Relaxed structures from a DFT study of a Ge vacancy near the interface of pseudomorphic Si on Si0.75Ge0.25(001)

They can include metastable forms and reference structures, such as a clean host or a free molecule. Learned potentials proposed many of the starting structures, and made any amorphous part.

A periodic cell (Ge29Si210, charge +1, net moment 1 μB), relaxed in r2SCAN:
239
Lattice="12.287 0 0 0 12.287 0 0 0 32.6992" pbc="T T T"
Si 7.985 0.608 0.709
Si 11.665 1.89 0.711
Si 3.062 3.072 0.722
Si 6.736 4.33 0.709
Ge 10.425 5.541 0.74
Si 1.839 6.758 0.719
Si 5.517 8.007 0.716
Ge 9.2 9.227 0.73
Ge 0.628 10.415 0.699
Si 4.305 11.68 0.725
Ge 0.004 0.037 2.083
Si 3.687 1.237 2.079
Ge 7.367 2.465 2.096
Si 11.067 3.69 2.123
Si 2.424 4.91 2.064
Si 6.158 6.176 2.059
Si 9.819 7.395 2.144
Si 1.236 8.572 2.109
Si 4.895 9.836 2.088
Si 8.55 11.082 2.103
Si 1.868 0.636 3.447
Ge 4.289 5.554 3.427
Si 5.503 1.81 3.469
Si 9.24 3.067 3.474
Si 0.615 4.343 3.47
Si 7.956 6.791 3.464
Si 11.686 7.981 3.478
Si 3.062 9.232 3.46
Si 6.72 10.454 3.466
Ge 10.407 11.683 3.501
Ge 1.214 2.471 4.848
Ge 8.61 4.935 4.843
Si 3.648 7.395 4.819
Si 7.323 8.623 4.822
Si 11.07 9.8 4.829
Si 2.472 11.099 4.789
Si 6.122 12.277 4.846
Si 9.797 1.26 4.878
Ge 4.913 3.673 4.857
Si 0.015 6.173 4.869
Si 7.939 0.651 6.2
Si 11.63 1.855 6.235
Si 3.053 3.101 6.243
Si 6.767 4.306 6.236
Si 10.49 5.527 6.23
Si 1.881 6.79 6.242
Ge 9.21 9.173 6.192
Ge 0.647 10.474 6.215
Si 4.249 11.717 6.203
Ge 5.459 7.992 6.255
Si 12.249 0.034 7.593
Si 3.671 1.264 7.568
Si 7.361 2.473 7.584
Si 11.061 3.69 7.6
Si 2.468 4.936 7.59
Si 6.15 6.125 7.596
Si 9.86 7.336 7.579
Si 1.365 8.663 7.603
Ge 8.54 11.067 7.578
Ge 4.655 9.867 7.698
Si 1.843 0.608 8.914
Si 5.516 1.873 8.927
Si 9.21 3.06 8.945
Si 0.633 4.294 8.944
Si 4.313 5.514 8.949
Si 8.011 6.724 8.93
Ge 11.759 8.007 8.961
Si 6.659 10.419 8.967
Si 10.431 11.667 8.971
Si 2.47 11.012 10.173
Ge 6.178 0.033 10.316
Si 9.82 1.22 10.301
Si 1.268 2.458 10.297
Si 4.917 3.683 10.322
Si 8.572 4.89 10.292
Si 0.045 6.121 10.325
Ge 3.667 7.411 10.273
Ge 7.373 8.58 10.317
Si 11.058 9.845 10.34
Si 0.678 10.389 11.614
Ge 4.265 11.636 11.645
Si 8.033 0.628 11.714
Ge 11.704 1.8 11.662
Si 3.08 3.068 11.674
Si 6.756 4.293 11.678
Ge 10.426 5.554 11.657
Si 1.852 6.733 11.697
Si 5.529 7.934 11.698
Si 9.226 9.236 11.7
Si 3.636 1.226 13.036
Si 7.394 2.47 13.038
Si 1.263 8.588 13.025
Si 0.053 12.222 13.028
Ge 11.066 3.684 13.085
Si 2.483 4.902 13.053
Si 6.147 6.112 13.064
Si 9.792 7.398 13.052
Ge 4.932 9.784 13.089
Si 8.616 11.063 13.062
Si 1.853 0.556 14.41
Ge 5.53 1.819 14.409
Si 9.187 3.088 14.436
Si 0.662 4.289 14.415
Si 4.309 5.515 14.427
Si 7.981 6.755 14.424
Ge 11.67 8.011 14.406
Si 3.055 9.178 14.45
Si 6.802 10.441 14.449
Si 10.481 11.638 14.391
Ge 9.832 1.214 15.783
Ge 1.249 2.429 15.799
Si 4.917 3.693 15.802
Si 8.596 4.923 15.794
Ge 0.025 6.12 15.815
Si 3.696 7.35 15.797
Si 7.386 8.591 15.794
Si 11.057 9.851 15.811
Si 2.462 11.029 15.794
Si 6.148 12.251 15.81
Si 5.538 7.98 17.146
Si 7.969 0.587 17.172
Si 11.674 1.833 17.189
Si 3.11 3.066 17.177
Si 6.763 4.296 17.151
Si 10.426 5.509 17.171
Si 1.884 6.753 17.187
Si 9.221 9.207 17.156
Si 0.62 10.443 17.159
Si 4.299 11.651 17.153
Si 3.701 1.212 18.516
Si 7.376 2.45 18.509
Si 11.055 3.678 18.528
Si 2.471 4.902 18.53
Si 6.146 6.138 18.508
Si 9.835 7.365 18.514
Si 1.237 8.6 18.517
Si 4.917 9.815 18.512
Si 8.6 11.041 18.522
Si 0.006 12.276 18.526
Si 1.852 0.61 19.871
Si 5.538 1.833 19.871
Si 9.213 3.06 19.874
Si 0.618 4.295 19.873
Si 4.312 5.523 19.876
Si 7.989 6.752 19.866
Si 11.679 7.979 19.867
Si 3.077 9.212 19.873
Si 6.756 10.431 19.872
Si 10.445 11.661 19.872
Si 9.829 1.218 21.226
Si 1.232 2.452 21.225
Si 4.922 3.678 21.226
Si 8.601 4.909 21.222
Si 0.004 6.139 21.225
Si 3.689 7.367 21.226
Si 7.371 8.591 21.226
Si 11.06 9.82 21.224
Si 2.463 11.055 21.227
Si 6.149 12.278 21.226
Si 7.989 0.606 22.581
Si 11.674 1.838 22.577
Si 3.074 3.07 22.577
Si 6.761 4.296 22.58
Si 10.445 5.525 22.575
Si 1.845 6.755 22.579
Si 5.53 7.982 22.581
Si 9.216 9.209 22.578
Si 0.616 10.441 22.577
Si 4.304 11.671 22.58
Si 3.686 1.228 23.932
Si 7.374 2.452 23.932
Si 11.059 3.682 23.93
Si 2.458 4.912 23.931
Si 6.144 6.139 23.933
Si 9.83 7.367 23.931
Si 1.229 8.599 23.932
Si 4.916 9.828 23.932
Si 8.602 11.053 23.934
Si 0 12.284 23.932
Si 1.842 0.616 25.285
Si 5.528 1.843 25.285
Si 9.216 3.069 25.285
Si 0.614 4.301 25.285
Si 4.3 5.528 25.285
Si 7.987 6.755 25.285
Si 11.672 7.986 25.285
Si 3.071 9.217 25.284
Si 6.757 10.442 25.286
Si 10.444 11.672 25.287
Si 6.141 0 26.638
Si 9.829 1.229 26.642
Si 1.227 2.46 26.64
Si 4.912 3.686 26.638
Si 8.597 4.911 26.639
Si 12.284 6.143 26.64
Si 3.684 7.373 26.635
Si 7.373 8.6 26.638
Si 11.057 9.829 26.64
Si 2.456 11.061 26.638
Si 7.981 0.618 27.992
Si 11.672 1.849 27.996
Si 3.07 3.077 27.994
Si 6.752 4.3 27.992
Si 10.438 5.527 27.991
Si 1.841 6.763 27.99
Si 5.528 7.986 27.986
Si 9.213 9.219 27.994
Si 0.614 10.448 27.991
Si 4.297 11.677 27.993
Si 0.002 0.005 29.345
Si 3.684 1.236 29.35
Si 7.363 2.458 29.349
Si 2.453 4.923 29.345
Si 6.132 6.144 29.342
Si 9.82 7.37 29.341
Si 1.228 8.607 29.344
Si 4.915 9.829 29.337
Si 8.598 11.066 29.348
Si 11.053 3.69 29.354
Si 1.841 0.622 30.702
Si 5.523 1.849 30.712
Si 9.204 3.074 30.702
Si 0.613 4.312 30.703
Si 4.292 5.537 30.704
Si 7.972 6.762 30.693
Si 11.665 7.987 30.685
Si 3.078 9.216 30.694
Si 6.752 10.451 30.695
Si 10.444 11.688 30.698
Si 8.567 4.916 32.044
Si 7.339 8.6 32.041
Si 11.049 9.832 32.021
Si 2.492 11.069 32.038
Si 6.142 0.001 32.06
Si 9.828 1.24 32.066
Si 1.226 2.469 32.056
Si 4.898 3.696 32.063
Si 0.007 6.164 32.051
Si 3.678 7.379 32.064

A periodic cell (Ge29Si210, charge +2), relaxed in r2SCAN:
239
Lattice="12.287 0 0 0 12.287 0 0 0 32.6992" pbc="T T T"
Si 7.99 0.596 0.706
Si 11.669 1.875 0.706
Si 3.064 3.058 0.72
Si 6.737 4.316 0.707
Ge 10.431 5.528 0.732
Si 1.842 6.746 0.714
Si 5.519 7.995 0.711
Ge 9.203 9.216 0.723
Ge 0.631 10.403 0.693
Si 4.308 11.669 0.72
Ge 0.01 0.022 2.081
Si 3.688 1.22 2.079
Ge 7.369 2.449 2.096
Si 11.068 3.674 2.114
Si 2.425 4.896 2.058
Si 6.161 6.164 2.054
Si 9.825 7.383 2.132
Si 1.239 8.56 2.102
Si 4.899 9.824 2.082
Si 8.558 11.069 2.099
Si 1.871 0.617 3.45
Ge 4.291 5.539 3.42
Si 7.966 6.775 3.45
Si 5.503 1.794 3.469
Si 9.244 3.052 3.468
Si 0.615 4.323 3.459
Si 11.69 7.968 3.47
Si 3.066 9.218 3.452
Si 6.724 10.443 3.458
Ge 10.416 11.669 3.502
Ge 1.214 2.454 4.844
Ge 8.613 4.921 4.833
Si 3.649 7.38 4.809
Si 7.343 8.611 4.8
Si 11.082 9.782 4.83
Si 2.479 11.075 4.794
Si 6.13 12.259 4.847
Si 9.805 1.248 4.876
Ge 4.915 3.658 4.853
Si 0.006 6.15 4.851
Si 7.944 0.643 6.197
Si 11.636 1.84 6.236
Si 3.055 3.075 6.236
Si 6.773 4.29 6.225
Si 10.488 5.513 6.223
Si 1.873 6.757 6.216
Ge 5.48 7.968 6.222
Ge 9.215 9.165 6.186
Ge 0.66 10.456 6.228
Si 4.252 11.698 6.209
Si 12.259 0.019 7.599
Si 3.678 1.245 7.575
Si 7.367 2.466 7.58
Si 11.06 3.678 7.596
Si 2.455 4.911 7.574
Si 6.162 6.114 7.577
Si 9.847 7.322 7.569
Si 1.321 8.591 7.59
Ge 8.565 11.067 7.569
Ge 4.756 9.837 7.669
Si 1.849 0.595 8.919
Si 5.516 1.888 8.922
Si 9.21 3.059 8.944
Si 0.627 4.284 8.942
Si 4.305 5.521 8.905
Si 8.003 6.724 8.927
Ge 11.727 7.995 8.962
Si 6.692 10.439 8.97
Si 10.439 11.669 8.975
Ge 6.178 0.05 10.32
Si 9.82 1.224 10.303
Si 1.266 2.45 10.301
Si 4.911 3.7 10.326
Si 8.57 4.893 10.289
Si 0.023 6.11 10.32
Ge 3.675 7.372 10.296
Ge 7.393 8.592 10.314
Si 11.058 9.847 10.342
Si 2.458 11.041 10.258
Si 0.654 10.406 11.644
Si 8.032 0.641 11.717
Ge 11.698 1.808 11.667
Si 3.074 3.082 11.67
Si 6.752 4.307 11.674
Ge 10.413 5.557 11.665
Si 1.812 6.768 11.688
Si 5.534 7.986 11.687
Si 9.231 9.247 11.71
Ge 4.276 11.666 11.669
Si 7.391 2.482 13.041
Si 2.49 4.922 13.042
Si 1.248 8.607 13.047
Si 0.039 12.243 13.049
Si 3.636 1.252 13.054
Ge 11.06 3.692 13.089
Si 6.132 6.125 13.054
Si 9.791 7.406 13.056
Ge 4.931 9.808 13.109
Si 8.614 11.075 13.067
Si 1.85 0.573 14.416
Ge 5.531 1.839 14.419
Si 9.181 3.102 14.44
Si 0.656 4.315 14.408
Si 4.302 5.537 14.427
Si 7.969 6.777 14.417
Ge 11.658 8.02 14.421
Si 10.47 11.654 14.404
Si 3.05 9.193 14.459
Si 6.804 10.457 14.46
Ge 9.823 1.231 15.793
Ge 1.251 2.452 15.798
Si 4.915 3.712 15.806
Si 8.585 4.938 15.791
Ge 0.021 6.131 15.824
Si 3.692 7.366 15.805
Si 7.383 8.604 15.802
Si 11.051 9.865 15.821
Si 2.459 11.045 15.801
Si 6.145 12.266 15.818
Si 7.964 0.6 17.181
Si 11.671 1.852 17.188
Si 3.108 3.083 17.18
Si 6.76 4.311 17.155
Si 10.417 5.522 17.172
Si 1.881 6.765 17.193
Si 5.536 7.992 17.153
Si 9.217 9.217 17.165
Si 0.616 10.455 17.163
Si 4.297 11.664 17.159
Si 0.005 0.005 18.526
Si 3.698 1.225 18.518
Si 7.371 2.463 18.514
Si 11.049 3.691 18.53
Si 2.468 4.915 18.536
Si 6.144 6.15 18.515
Si 9.832 7.376 18.519
Si 1.235 8.612 18.522
Si 4.915 9.827 18.517
Si 8.596 11.052 18.527
Si 1.85 0.621 19.873
Si 5.535 1.844 19.875
Si 9.21 3.069 19.878
Si 0.614 4.305 19.875
Si 4.31 5.532 19.881
Si 7.987 6.761 19.871
Si 11.678 7.987 19.87
Si 3.075 9.22 19.877
Si 6.754 10.44 19.877
Si 10.444 11.673 19.873
Si 6.146 0 21.228
Si 9.828 1.226 21.229
Si 1.228 2.46 21.226
Si 4.919 3.686 21.23
Si 8.599 4.917 21.226
Si 0.002 6.147 21.228
Si 3.687 7.376 21.229
Si 7.37 8.599 21.23
Si 11.06 9.83 21.225
Si 2.461 11.064 21.228
Si 7.987 0.611 22.582
Si 11.673 1.843 22.578
Si 3.072 3.075 22.579
Si 6.76 4.3 22.583
Si 10.445 5.529 22.578
Si 1.845 6.76 22.581
Si 5.529 7.987 22.583
Si 9.216 9.214 22.579
Si 0.616 10.446 22.578
Si 4.303 11.676 22.581
Si 12.286 0 23.933
Si 3.684 1.231 23.932
Si 7.373 2.455 23.933
Si 11.058 3.686 23.932
Si 2.457 4.916 23.933
Si 6.143 6.143 23.935
Si 9.83 7.371 23.932
Si 1.228 8.603 23.933
Si 4.915 9.832 23.933
Si 8.601 11.056 23.935
Si 1.842 0.616 25.285
Si 5.528 1.843 25.284
Si 9.216 3.069 25.285
Si 0.614 4.301 25.285
Si 4.3 5.528 25.285
Si 7.988 6.756 25.285
Si 11.672 7.986 25.285
Si 3.071 9.217 25.284
Si 6.758 10.442 25.286
Si 10.444 11.672 25.288
Si 6.14 -0.001 26.637
Si 9.829 1.229 26.641
Si 1.228 2.459 26.64
Si 4.913 3.685 26.637
Si 8.598 4.91 26.638
Si 12.284 6.143 26.639
Si 3.684 7.373 26.634
Si 7.373 8.599 26.638
Si 11.057 9.828 26.64
Si 2.456 11.061 26.637
Si 7.982 0.613 27.99
Si 11.673 1.845 27.994
Si 3.072 3.072 27.992
Si 6.754 4.296 27.991
Si 10.44 5.523 27.99
Si 1.843 6.759 27.989
Si 5.529 7.982 27.985
Si 9.214 9.215 27.993
Si 0.615 10.444 27.989
Si 4.298 11.673 27.992
Si 0.003 0 29.342
Si 3.686 1.23 29.348
Si 7.365 2.453 29.347
Si 2.455 4.917 29.343
Si 6.133 6.138 29.341
Si 9.82 7.364 29.34
Si 1.229 8.601 29.341
Si 4.916 9.824 29.335
Si 8.599 11.061 29.345
Si 11.055 3.685 29.352
Si 1.843 0.614 30.698
Si 5.527 1.841 30.709
Si 9.207 3.065 30.7
Si 0.616 4.303 30.7
Si 4.294 5.528 30.703
Si 7.973 6.753 30.692
Si 11.667 7.979 30.682
Si 3.08 9.208 30.691
Si 6.753 10.443 30.692
Si 10.446 11.68 30.693
Si 8.568 4.905 32.042
Si 0.01 6.154 32.046
Si 7.34 8.592 32.037
Si 11.051 9.823 32.016
Si 2.494 11.06 32.034
Si 9.831 1.23 32.062
Si 1.229 2.458 32.052
Si 4.899 3.684 32.062
Si 3.68 7.369 32.06
Si 6.145 12.279 32.058

A periodic cell (Ge29Si210, charge +2), relaxed in r2SCAN:
239
Lattice="12.287 0 0 0 12.287 0 0 0 32.6992" pbc="T T T"
Si 7.995 0.596 0.709
Si 11.673 1.874 0.709
Si 3.067 3.057 0.722
Si 6.741 4.316 0.708
Ge 10.435 5.527 0.734
Si 1.846 6.745 0.716
Si 5.523 7.994 0.714
Ge 9.207 9.215 0.726
Ge 0.634 10.401 0.695
Si 4.312 11.667 0.724
Ge 0.014 0.02 2.083
Si 3.693 1.22 2.08
Ge 7.376 2.451 2.098
Si 11.073 3.674 2.116
Si 2.429 4.895 2.06
Si 6.166 6.163 2.055
Si 9.833 7.382 2.134
Si 1.244 8.559 2.104
Si 4.904 9.822 2.087
Si 8.564 11.068 2.102
Ge 4.296 5.537 3.42
Si 7.974 6.773 3.45
Si 1.875 0.617 3.451
Si 5.508 1.795 3.467
Si 9.249 3.055 3.472
Si 0.619 4.323 3.462
Si 11.697 7.967 3.474
Si 3.07 9.215 3.456
Si 6.731 10.44 3.462
Ge 10.421 11.668 3.506
Ge 1.217 2.453 4.845
Ge 8.621 4.925 4.84
Si 3.653 7.377 4.811
Si 7.357 8.608 4.802
Si 11.09 9.781 4.837
Si 2.482 11.074 4.796
Si 6.138 12.26 4.844
Si 9.809 1.248 4.877
Ge 4.92 3.657 4.854
Si 0.012 6.15 4.857
Si 7.948 0.644 6.198
Si 11.636 1.847 6.237
Si 3.061 3.067 6.237
Si 6.777 4.289 6.227
Si 10.493 5.521 6.233
Si 1.884 6.738 6.216
Ge 5.492 7.959 6.216
Ge 9.225 9.161 6.196
Ge 0.661 10.472 6.232
Si 4.258 11.702 6.204
Si 12.259 0.029 7.6
Si 3.681 1.242 7.578
Si 7.37 2.466 7.582
Si 11.062 3.682 7.599
Si 2.461 4.9 7.574
Si 6.169 6.111 7.581
Si 9.877 7.331 7.596
Ge 4.807 9.847 7.641
Ge 8.575 11.069 7.568
Ge 1.356 8.593 7.675
Si 1.847 0.601 8.921
Si 5.518 1.888 8.923
Si 9.212 3.055 8.947
Si 0.625 4.294 8.943
Si 4.306 5.521 8.905
Si 8.012 6.723 8.929
Si 11.703 7.985 8.991
Si 6.71 10.442 8.977
Si 10.447 11.661 8.978
Ge 6.176 0.049 10.323
Si 9.821 1.216 10.305
Si 1.261 2.457 10.302
Si 4.909 3.7 10.327
Si 8.568 4.888 10.291
Si 0.006 6.131 10.312
Ge 3.654 7.381 10.279
Ge 7.39 8.586 10.317
Si 11.056 9.819 10.333
Si 2.443 11.044 10.261
Si 0.643 10.4 11.645
Si 8.03 0.64 11.719
Ge 11.696 1.806 11.668
Si 3.07 3.082 11.671
Si 6.748 4.306 11.675
Ge 10.409 5.555 11.668
Si 1.803 6.768 11.685
Si 5.52 7.986 11.679
Si 9.227 9.244 11.713
Ge 4.27 11.662 11.667
Si 7.388 2.481 13.042
Si 2.482 4.924 13.039
Si 6.124 6.127 13.049
Si 1.245 8.605 13.049
Si 0.033 12.239 13.049
Si 3.632 1.25 13.052
Ge 11.057 3.691 13.091
Si 9.786 7.404 13.059
Ge 4.926 9.806 13.107
Si 8.61 11.073 13.068
Si 1.845 0.57 14.415
Ge 5.527 1.836 14.418
Si 9.177 3.101 14.441
Si 0.653 4.313 14.408
Si 4.296 5.537 14.424
Si 7.961 6.776 14.417
Ge 11.654 8.018 14.423
Si 10.465 11.652 14.406
Si 3.047 9.191 14.459
Si 6.8 10.454 14.459
Ge 9.819 1.23 15.794
Ge 1.247 2.449 15.797
Si 4.911 3.711 15.803
Si 8.58 4.937 15.791
Ge 0.018 6.129 15.825
Si 3.689 7.364 15.805
Si 7.379 8.602 15.802
Si 11.047 9.863 15.822
Si 2.456 11.043 15.802
Si 6.141 12.264 15.818
Si 7.961 0.598 17.181
Si 11.668 1.851 17.188
Si 3.105 3.081 17.179
Si 6.756 4.309 17.154
Si 10.413 5.521 17.172
Si 1.878 6.763 17.194
Si 5.533 7.99 17.154
Si 9.214 9.216 17.165
Si 0.613 10.454 17.164
Si 4.294 11.662 17.159
Si 0.003 0.004 18.526
Si 3.696 1.224 18.518
Si 7.368 2.462 18.514
Si 11.046 3.69 18.529
Si 2.466 4.913 18.535
Si 6.141 6.148 18.515
Si 9.83 7.375 18.52
Si 1.233 8.61 18.523
Si 4.913 9.825 18.518
Si 8.593 11.05 18.528
Si 1.848 0.619 19.873
Si 5.533 1.842 19.875
Si 9.207 3.068 19.877
Si 0.612 4.303 19.875
Si 4.308 5.53 19.881
Si 7.985 6.759 19.871
Si 11.676 7.986 19.871
Si 3.073 9.219 19.877
Si 6.752 10.438 19.878
Si 10.442 11.671 19.873
Si 9.826 1.225 21.229
Si 1.227 2.459 21.226
Si 4.918 3.685 21.231
Si 8.598 4.915 21.227
Si 0.001 6.146 21.229
Si 3.686 7.374 21.23
Si 7.369 8.598 21.23
Si 11.059 9.828 21.225
Si 2.46 11.063 21.229
Si 6.145 12.286 21.229
Si 7.987 0.61 22.583
Si 11.672 1.841 22.579
Si 3.071 3.074 22.58
Si 6.76 4.298 22.584
Si 10.444 5.528 22.578
Si 1.844 6.758 22.582
Si 5.528 7.985 22.584
Si 9.216 9.213 22.579
Si 0.615 10.445 22.578
Si 4.302 11.675 22.582
Si 12.285 -0.001 23.933
Si 3.684 1.23 23.933
Si 7.373 2.454 23.934
Si 11.058 3.685 23.933
Si 2.457 4.915 23.934
Si 6.143 6.142 23.936
Si 9.83 7.37 23.933
Si 1.228 8.602 23.933
Si 4.915 9.83 23.934
Si 8.601 11.055 23.936
Si 1.842 0.615 25.286
Si 5.529 1.841 25.285
Si 9.216 3.068 25.286
Si 0.614 4.3 25.286
Si 4.3 5.527 25.286
Si 7.989 6.754 25.286
Si 11.673 7.985 25.286
Si 3.072 9.216 25.285
Si 6.758 10.441 25.287
Si 10.444 11.671 25.288
Si 9.83 1.227 26.642
Si 1.229 2.458 26.641
Si 4.914 3.683 26.639
Si 8.599 4.909 26.639
Si 12.285 6.141 26.64
Si 3.685 7.371 26.636
Si 7.374 8.598 26.639
Si 11.058 9.827 26.641
Si 2.457 11.06 26.638
Si 6.141 12.285 26.639
Si 7.984 0.612 27.992
Si 11.675 1.843 27.995
Si 3.074 3.071 27.994
Si 6.755 4.294 27.993
Si 10.441 5.522 27.991
Si 1.844 6.757 27.99
Si 5.53 7.981 27.986
Si 9.215 9.214 27.994
Si 0.616 10.443 27.99
Si 4.299 11.672 27.993
Si 0.005 -0.001 29.344
Si 3.689 1.229 29.35
Si 7.367 2.452 29.349
Si 2.457 4.916 29.344
Si 6.135 6.137 29.342
Si 9.822 7.363 29.341
Si 1.232 8.601 29.343
Si 4.918 9.824 29.337
Si 8.601 11.06 29.347
Si 11.057 3.684 29.353
Si 1.846 0.612 30.7
Si 5.529 1.839 30.712
Si 9.21 3.064 30.702
Si 0.619 4.302 30.701
Si 4.296 5.527 30.704
Si 7.976 6.752 30.693
Si 11.669 7.978 30.683
Si 3.082 9.207 30.693
Si 6.756 10.442 30.694
Si 10.449 11.679 30.695
Si 8.572 4.904 32.043
Si 0.014 6.153 32.047
Si 7.344 8.591 32.039
Si 11.055 9.822 32.017
Si 2.498 11.059 32.036
Si 9.835 1.229 32.064
Si 1.232 2.457 32.054
Si 4.902 3.684 32.063
Si 3.684 7.369 32.062
Si 6.149 12.278 32.061

A periodic cell (Ge29Si210, charge +1, net moment 1 μB), relaxed in r2SCAN:
239
Lattice="12.287 0 0 0 12.287 0 0 0 32.6992" pbc="T T T"
Si 7.986 0.609 0.711
Si 11.668 1.89 0.717
Si 3.062 3.072 0.726
Si 6.734 4.329 0.712
Ge 10.43 5.538 0.741
Si 1.841 6.756 0.722
Si 5.518 8.005 0.72
Ge 9.203 9.225 0.734
Ge 0.63 10.413 0.703
Si 4.307 11.678 0.729
Ge 0.007 0.035 2.088
Si 3.687 1.236 2.082
Ge 7.369 2.466 2.1
Si 11.073 3.691 2.13
Si 2.425 4.908 2.068
Si 6.159 6.175 2.064
Si 9.829 7.392 2.144
Si 1.238 8.57 2.113
Si 4.897 9.833 2.094
Si 8.552 11.082 2.103
Ge 4.288 5.552 3.433
Si 1.871 0.635 3.453
Si 5.503 1.81 3.471
Si 9.242 3.07 3.477
Si 0.618 4.349 3.48
Si 7.966 6.784 3.458
Si 11.691 7.98 3.485
Si 3.063 9.23 3.466
Si 6.724 10.45 3.469
Ge 10.406 11.682 3.503
Ge 8.619 4.938 4.85
Si 3.643 7.392 4.828
Si 7.348 8.617 4.813
Si 11.074 9.803 4.83
Si 2.467 11.094 4.796
Si 6.127 12.274 4.847
Si 9.798 1.262 4.878
Ge 1.214 2.472 4.853
Ge 4.915 3.67 4.862
Si 0.027 6.182 4.888
Si 7.941 0.65 6.202
Si 11.624 1.867 6.237
Si 3.055 3.093 6.249
Si 6.775 4.298 6.237
Si 10.494 5.538 6.24
Ge 5.486 7.96 6.231
Ge 9.221 9.168 6.2
Ge 0.632 10.495 6.218
Si 4.246 11.718 6.204
Si 1.888 6.797 6.269
Si 12.243 0.051 7.59
Si 3.668 1.257 7.58
Si 7.364 2.468 7.588
Si 11.059 3.697 7.604
Si 2.471 4.931 7.594
Si 6.162 6.111 7.599
Si 9.884 7.345 7.606
Ge 4.798 9.865 7.635
Ge 8.563 11.07 7.573
Ge 1.385 8.709 7.723
Si 1.831 0.608 8.921
Si 5.518 1.868 8.93
Si 9.212 3.055 8.948
Si 0.629 4.305 8.948
Si 4.318 5.507 8.95
Si 8.018 6.72 8.933
Si 11.717 8.001 8.992
Si 6.705 10.424 8.988
Si 10.442 11.661 8.977
Si 2.419 10.972 10.144
Ge 6.167 0.028 10.323
Si 9.816 1.212 10.305
Si 1.259 2.462 10.298
Si 4.917 3.677 10.326
Si 8.573 4.885 10.296
Si 0.03 6.147 10.313
Ge 3.684 7.412 10.261
Ge 7.38 8.568 10.329
Si 11.048 9.817 10.338
Si 0.653 10.388 11.624
Ge 4.234 11.611 11.618
Si 8.026 0.625 11.719
Ge 11.697 1.799 11.666
Si 3.074 3.066 11.673
Si 6.755 4.288 11.681
Ge 10.425 5.554 11.661
Si 1.849 6.747 11.681
Si 5.529 7.93 11.703
Si 9.222 9.232 11.714
Si 3.626 1.209 13.021
Si 7.391 2.466 13.042
Si 2.479 4.909 13.041
Si 1.26 8.588 13.026
Si 0.039 12.219 13.032
Ge 11.062 3.684 13.088
Si 6.147 6.107 13.067
Si 9.791 7.393 13.059
Ge 4.923 9.783 13.085
Si 8.609 11.062 13.068
Si 1.847 0.552 14.406
Ge 5.519 1.81 14.401
Si 9.183 3.087 14.44
Si 0.661 4.292 14.412
Si 4.302 5.515 14.424
Si 7.977 6.753 14.429
Ge 11.669 8.007 14.409
Si 6.792 10.44 14.449
Si 10.472 11.638 14.398
Si 3.05 9.176 14.45
Ge 9.826 1.214 15.788
Ge 1.247 2.427 15.794
Si 4.91 3.688 15.795
Si 8.592 4.92 15.798
Ge 0.023 6.117 15.817
Si 3.692 7.348 15.797
Si 7.38 8.59 15.794
Si 11.054 9.849 15.813
Si 2.457 11.027 15.793
Si 6.141 12.249 15.81
Si 6.756 4.292 17.148
Si 5.534 7.978 17.148
Si 7.962 0.586 17.173
Si 11.672 1.833 17.188
Si 3.106 3.064 17.176
Si 10.424 5.507 17.174
Si 1.882 6.751 17.189
Si 9.216 9.205 17.157
Si 0.616 10.442 17.16
Si 4.294 11.649 17.154
Si 3.697 1.211 18.516
Si 7.37 2.449 18.51
Si 11.053 3.676 18.529
Si 2.469 4.9 18.531
Si 6.142 6.135 18.508
Si 9.831 7.364 18.515
Si 1.235 8.598 18.519
Si 4.913 9.813 18.513
Si 8.596 11.039 18.522
Si 0.003 12.276 18.526
Si 1.849 0.609 19.872
Si 5.535 1.832 19.873
Si 9.21 3.058 19.874
Si 0.616 4.293 19.874
Si 4.309 5.521 19.878
Si 7.985 6.75 19.866
Si 11.676 7.978 19.868
Si 3.074 9.21 19.875
Si 6.753 10.429 19.873
Si 10.442 11.661 19.872
Si 9.827 1.217 21.227
Si 1.23 2.45 21.227
Si 4.92 3.676 21.228
Si 8.599 4.907 21.223
Si 0.002 6.138 21.226
Si 3.687 7.365 21.227
Si 7.369 8.589 21.227
Si 11.058 9.819 21.225
Si 2.461 11.054 21.228
Si 6.146 12.277 21.227
Si 7.987 0.605 22.582
Si 11.672 1.836 22.578
Si 3.072 3.068 22.579
Si 6.76 4.294 22.582
Si 10.443 5.523 22.576
Si 1.843 6.754 22.58
Si 5.528 7.98 22.582
Si 9.214 9.207 22.578
Si 0.614 10.439 22.578
Si 4.302 11.67 22.581
Si 3.685 1.226 23.934
Si 7.373 2.45 23.934
Si 11.057 3.681 23.932
Si 2.457 4.911 23.933
Si 6.143 6.138 23.935
Si 9.829 7.365 23.933
Si 1.227 8.598 23.933
Si 4.915 9.826 23.934
Si 8.601 11.051 23.935
Si 12.285 12.282 23.934
Si 1.841 0.615 25.287
Si 5.528 1.841 25.287
Si 9.215 3.067 25.287
Si 0.613 4.299 25.286
Si 4.299 5.527 25.287
Si 7.987 6.754 25.287
Si 11.671 7.984 25.287
Si 3.07 9.216 25.286
Si 6.757 10.441 25.288
Si 10.443 11.67 25.289
Si 9.829 1.228 26.644
Si 1.227 2.458 26.642
Si 4.912 3.684 26.64
Si 8.597 4.909 26.641
Si 12.283 6.142 26.642
Si 3.684 7.372 26.637
Si 7.373 8.599 26.64
Si 11.057 9.828 26.642
Si 2.456 11.06 26.64
Si 6.14 12.286 26.641
Si 7.981 0.616 27.995
Si 11.672 1.847 27.998
Si 3.07 3.075 27.995
Si 6.752 4.298 27.995
Si 10.438 5.526 27.994
Si 1.841 6.761 27.992
Si 5.528 7.985 27.988
Si 9.213 9.218 27.997
Si 0.614 10.447 27.993
Si 4.297 11.676 27.996
Si 0.002 0.004 29.348
Si 2.454 4.921 29.347
Si 6.133 6.142 29.345
Si 9.82 7.369 29.345
Si 1.229 8.605 29.346
Si 4.916 9.828 29.34
Si 3.684 1.234 29.352
Si 7.364 2.457 29.352
Si 11.054 3.689 29.357
Si 8.6 11.065 29.351
Si 1.842 0.621 30.705
Si 5.523 1.848 30.714
Si 9.205 3.073 30.706
Si 0.614 4.31 30.704
Si 4.292 5.536 30.706
Si 7.972 6.76 30.697
Si 11.666 7.986 30.688
Si 3.079 9.215 30.697
Si 6.753 10.45 30.698
Si 10.445 11.688 30.701
Si 8.568 4.914 32.049
Si 7.341 8.599 32.045
Si 11.051 9.831 32.024
Si 2.494 11.067 32.042
Si 6.142 0.001 32.063
Si 9.831 1.24 32.07
Si 1.227 2.467 32.059
Si 4.898 3.695 32.066
Si 0.01 6.162 32.053
Si 3.68 7.377 32.067
